Within LAK on r2SCAN geometries, an In atom (bonded to 6 O; 3.92 Å from the defect) at interstitial H (charge +1; as a hydroxyl; nearest metals In at 2.5 Å, Ga at 2.5 Å, Zn at 2.9 Å, In at 2.9 Å and In at 3.1 Å) in amorphous In-Ga-Zn oxide (In:Ga:Zn = 5:1:3) (remark: such values missed their lab check, which had only other elements; a learned potential made the glass; includes a lasting rearrangement of the glass) is found to have a quadrupole coupling C_Q of ¹¹⁵In of -350 MHz.